Simulation summary

## Ge(100)-(2×1) with one SH and one H coadsorbed on each dimer in a non-alternating arrangement along the row, Mo atom (in ClMoO2; bonded to 2 O and Cl, and to S of the surface) of the adsorbed product of the step S-H* + MoO2Cl2 → S-MoO2Cl* + HCl, θ = 0.78 nm⁻²
r²SCAN ΔSCF on r²SCAN+rVV10 geometries results
remark: not checked against measurements; the product may have lower forms; less sure, as electrons probably drifted into a level that the hole pulls down; less sure for a transition metal in a compound
E$_B$(Mo 3d5/2) − E$_B$(Mo 3d5/2, Mo bonded to 2 O and 2 Cl in MoO$_2$Cl$_2$ gas): -3.61 eV
screening part of the molybdenum 3d5/2 core-level shift measured from Mo with 2 O and 2 Cl bonded neighbours in MoO$_2$Cl$_2$ vapour: -2.88 eV

## elementary step SiH$_3$N(CH$_3$)$_2$* → H* + SiH$_2$N(CH$_3$)$_2$* on an Si-terminated MnP-type RhSi(011) slab (lattice setting b < a < c) carrying 12.6 preadsorbed Si per nm², surface cell area 1.58 nm²
harmonic transition-state theory on rev-vdW-DF2 results
remark: this method missed its lab check on clean surfaces' barriers; the search may have missed a lower arrangement of the layer; may be too fast, as any rise to the separated fragments isn't counted
log10 k$_f$(200 °C) in s⁻¹: 8.9
log10 k$_f$(300 °C) in s⁻¹: 9.4
log10 k$_f$(400 °C) in s⁻¹: 9.8
log10 γ at 300 °C, γ = reaction probability per gas-surface collision: -1.8

## hydroxylated ($\bar{1}$11) face of monoclinic-phase HfO$_2$ bearing 2.3 terminal and 2.3 bridging OH groups per square nanometer, O atom (in C6H19N3OTa; bonded to H and Ta, and to Hf of the surface; donating an H bond to O) of the adsorbed product of the step O-Ta(NMe2)4* + H2O → O-Ta(NMe2)3(OH)* + HNMe2 (earlier: Ta(NMe2)5 binds at O-H and loses NMe2 as HNMe2), θ = 0.76 nm⁻²
r²SCAN ΔSCF on r²SCAN+rVV10 geometries results
remark: its lab check passed, but had no case like this; the product may have lower forms
O 1s core ionization energy (relative to the vacuum level of the surface with no adsorbate, calibrated using one experimental peak): 536.46 eV
oxygen 1s core-electron binding energy shift (ΔCEBE) from the same level in the substrate: 1.26 eV
initial-state contribution to the O 1s core-level shift relative to the substrate peak: 0.66 eV
final-state component of the O 1s CLS (referenced to the substrate line): 0.60 eV

## H interstitial in an amorphous Sn-Zn mixed oxide (Sn:Zn = 1:2 by moles of metal), 154-atom supercell, sample 4
HISS + transition-state theory with r²SCAN prefactors results
remark: a learned potential made the glass; the activation energy is too high, to judge by measurements on In-Ga-Zn oxides
effective activation energy of defect diffusion, charge state +1, 100 to 400 °C: 0.91 eV
log₁₀(D₀ / cm² s⁻¹) for charge state +1, 100–400 °C: -2.3